First-principles data

Ni4ZrHf2P4 (space group I-42m, No. 121) by PBEsol => DOS near E_F (about ±0.4 eV) 0.477 states/eV per atom